Computed values

Formula  Symmetry  Case  Functional  Static dielectric constant
CaH₁₂O₆Br₂  P321  +0.5% uniaxial strain along [0001]  DFT (PBEsol)  8